Computed values

[r²SCAN+rVV10] amorphous SiO2 with 4.1 OH per nm², C atom (in a molecule with no bond to the surface; bonded to H and 2 N; C-N 1.32 to 1.36 Å) of intact adsorbed 1,2,4-triazole, coverage 0.69 per nm² (remark: one small patch, and a learned potential made the glass; the surface is metastable, as it has a lower form): length of the C–H bond = 1.08 angstrom, height above the topmost non-hydrogen atom of the adsorbate-free surface = -0.4 angstrom